First-principles data

1. orthorhombic ordered Ba0.5Sr0.5Mg3Ag2 in Pmma, orthorhombic, periodic 2/2 multilayer: DFT-PBEsol E_form -0.20 eV per atom
2. CaMgSn2O6 in Amm2, 1 + 1 superlattice: DFT-HSE06 CBM effective mass 0.29 m_e
3. rhombohedral NbVSe4 in R3m, rhombohedral, periodic 2/2 multilayer: r2SCAN+D3(BJ) calculated E_gap 0.00 eV
4. trigonal SnPbMg2Se2Te2 in P3m1, trigonal, periodic 2/2 multilayer: PET-OMat-S (machine-learned potential) mean atomic volume 32.7 Å3/atom
5. orthorhombic Ti4Cu3Ni3 in Cmmm, orthorhombic, periodic 1/1 multilayer: EAM (force field) (remark: doubtful: it relaxed to a cell whose proportions differ from the given one's by over 8%) G_Hill 36.52 GPa, E_Hill 99.42 GPa, Poisson's ratio (Voigt–Reuss–Hill average) 0.361, longitudinal sound speed in the polycrystalline material 5.011 km/s, vt (polycrystal) 2.337 km/s, Debye temperature derived from elastic moduli 326.2 K
6. orthorhombic Co2Pt in Pnma, orthorhombic: DFT-r2SCAN N(E) within ~0.4 eV of EF 0.838 states/eV per atom, DOS spin polarization near EF -73.20 %, maximum site-projected spin moment 2.040 μ_B
7. tetragonal CaYPd4Si2P2 in P4mm, tetragonal, periodic 1/1 multilayer: SevenNet-l3i5 (machine-learned potential) E_form -0.92 eV per atom
8. tetragonal BaLi2O2 in I4_1/amd, tetragonal: DFT-HSE06 E_form -2.02 eV per atom